Calculations on Er7C2NI12 (P-1, triclinic) with r2SCAN+rVV10 (remark: 4f levels left out) yield a calculated band gap of 1.36 eV.

Calculations on C10H18CuN4O14P4 (P-1, triclinic) with HSE06 hybrid DFT yield a calculated band gap of 3.91 eV.